* TaAlCe2N5 (Cmc2_1): r2SCAN magnetization M 0.0 μ_B/atom
* Mn4Ni4Pt5 (I4/m): r2SCAN magnetization M 0.0 μ_B/atom
* PuHgCl6 (C2/m): r2SCAN+rVV10 magnetization M 0.5 μ_B/atom
* RuFeLaSi2 (I-4m2): r2SCAN magnetization M 0.0 μ_B/atom
* Np2CeBa3O9 (P-3m1): r2SCAN magnetization M 0.0 μ_B/atom
* full-Heusler AlMnNi2: r2SCAN magnetization M 1.2 μ_B/atom
* NpHgRb2Cl6 (R-3): r2SCAN+rVV10 magnetization M 0.3 μ_B/atom
* In2Y3La (Pmc2_1): r2SCAN magnetization M 0.3 μ_B/atom
* Ga3Mn4Zr2C3 (C2/c): r2SCAN magnetization M 0.0 μ_B/atom
* NbTiZr2 (Fm-3m): r2SCAN magnetization M 0.2 μ_B/atom
* In9Co4Ti11 (Cmmm): r2SCAN magnetization M 0.0 μ_B/atom
* Ni2PtS4 (Imma): r2SCAN magnetization M 0.0 μ_B/atom
* CuFe4Zr (F-43m): r2SCAN magnetization M 1.5 μ_B/atom
* SrCa7Mn6Ti2O24 (Amm2): r2SCAN+U magnetization M 0.0 μ_B/atom
* Np3CrNa4N8 (C2/m): r2SCAN magnetization M 0.4 μ_B/atom
* U2Tl2Se5 (Cmce): r2SCAN+rVV10 magnetization M 0.4 μ_B/atom
* Ca2FeB2O6 (C2/m): r2SCAN+U magnetization M 0.0 μ_B/atom
* Ir3Fe (Cmmm): r2SCAN magnetization M 0.0 μ_B/atom
* RuMnTi2 (Fm-3m): r2SCAN magnetization M 0.2 μ_B/atom
* Cs3TlMn2Cl8 (P-3m1): r2SCAN+U+rVV10 magnetization M 0.0 μ_B/atom
* CsHg(SO4)2 (P-3): r2SCAN magnetization M 0.1 μ_B/atom
* ordered Rb1.5Na0.5CoCl4 (P-3m1): r2SCAN+U+rVV10 magnetization M 0.0 μ_B/atom
* NpK2CsO4 (C2/m): r2SCAN magnetization M 0.2 μ_B/atom
* Fe4Zn3Bi6O24 (P-1): r2SCAN+U magnetization M 0.0 μ_B/atom